r²SCAN+rVV10 predicts that palmierite-type Sr3V2O8(0001) with a cubic Ge(100) overlayer has a work of separation of 0.611 J/m², a shortest film–substrate distance of 1.94 Å and an interfacial dipole of 3.06 eV. r²SCAN+rVV10 gives hexagonal ZnS(0001)A [4H polytype] with a trigonal Sb2Te(0001) overlayer (remark: this method failed a lab check: work of separation) a work of separation of 0.506 J/m². r²SCAN+rVV10 gives tetragonal ZnCN2(110) with a cubic Co2MnSi(110) overlayer (remark: this method failed a lab check: work of separation) a work of separation of 1.02 J/m². r²SCAN+rVV10 predicts that Fm-3m VH2(111) on P63/mcm Sc5Ge3(10-10), fit 2 has a work of separation of 2.29 J/m², a shortest film–substrate distance of 1.98 Å and a ΔΦ (film relative to the substrate) of -0.0784 eV. r²SCAN+rVV10 predicts that Pmmn RuB2(001) on Aea2 Si2CN4(100) (remark: this method failed a lab check: work of separation) has a work of separation of 1.88 J/m². r²SCAN+rVV10 gives cubic PbSe(100) with a hexagonal Mg(10-10) overlayer (remark: this method failed a lab check: work of separation) a work of separation of 0.782 J/m². r²SCAN+rVV10 predicts that D022 NbGa3(001) with a hexagonal TaB2(0001) overlayer has a work of separation of 4.62 J/m², a shortest film–substrate distance of 2.62 Å and a ΔΦ (film relative to the substrate) of 0.465 eV. r²SCAN+rVV10 gives rhombohedral NaTmS2(0001) with a tetragonal Ag2BaGeS4(100) overlayer a work of separation of 0.299 J/m², a shortest film–substrate distance of 2.91 Å and an interfacial dipole of 1.19 eV. r²SCAN+rVV10 gives orthorhombic GeSe(001) with a rock-salt KF(100) overlayer a work of separation of 0.136 J/m², a shortest film–substrate distance of 3.01 Å and an interfacial dipole of -0.687 eV. r²SCAN+rVV10 gives tetragonal CuAl2(110) with a B2 YAg(100) overlayer a work of separation of 2.72 J/m², a shortest film–substrate distance of 2.90 Å and a ΔΦ (film relative to the substrate) of -0.960 eV. r²SCAN+rVV10 predicts that F-43m AlSb(111)B on P63/mmc WS2(0001) has a work of separation of 0.446 J/m², a shortest film–substrate distance of 2.40 Å and an interfacial dipole of 0.211 eV. r²SCAN+rVV10 predicts that Ru(0001) on BaWO4(001) (scheelite structure) (remark: this method failed a lab check: a work of adhesion's change between two substrates) has a work of separation of 0.890 J/m², a work of adhesion (capped at twice the metal surface energy) of 0.886 J/m² and an equilibrium contact angle of 137 deg.